{"compound": "Sr4Cd3AgIn4", "space_group": "Pm, no. 6", "method": "PBEsol", "average DOS within approximately ±0.4 eV of the Fermi level [states/eV per atom]": 0.455, "G_Hill [GPa]": 24.45, "modulus of elasticity (Hill average) [GPa]": 61.40, "maximum zone-centre phonon frequency ω_max of the modelled cell [cm^-1]": 152.4, "ΔE_mix vs. Imm2 SrAgIn and Imm2 SrCdIn [meV/atom]": -2.573, "Hill-averaged Poisson ratio": 0.256}
{"compound": "Ag3Y6Al2In", "space_group": "Immm", "method": "r2SCAN", "average DOS within approximately ±0.4 eV of the Fermi level [states/eV per atom]": 0.633}
{"compound": "Ta2AlCo5", "space_group": "C222, no. 21", "method": "LAK", "average DOS within approximately ±0.4 eV of the Fermi level [states/eV per atom]": 0.495, "near-E_F spin polarization [%]": -28.00, "highest spin moment of any atom [Bohr magnetons]": 1.664}
{"compound": "GeGa4STe6", "space_group": "P-3m1, no. 164", "method": "r2SCAN", "average DOS within approximately ±0.4 eV of the Fermi level [states/eV per atom]": 0.347}
{"compound": "Ti2VSi2", "space_group": "P4/mbm, no. 127", "method": "HSE06", "average DOS within approximately ±0.4 eV of the Fermi level [states/eV per atom]": 0.393, "maximum zone-centre phonon frequency ω_max of the modelled cell [cm^-1]": 504.6}
{"compound": "Ba2CuO3", "space_group": "Immm, no. 71", "method": "PBEsol", "average DOS within approximately ±0.4 eV of the Fermi level [states/eV per atom]": 0.126}
{"compound": "Sb3Al3N2As4", "space_group": "P3m1, no. 156", "method": "LDA", "average DOS within approximately ±0.4 eV of the Fermi level [states/eV per atom]": 0.351}
{"compound": "MgLaAgSi2", "space_group": "F222, no. 22", "method": "HSE06", "average DOS within approximately ±0.4 eV of the Fermi level [states/eV per atom]": 0.318}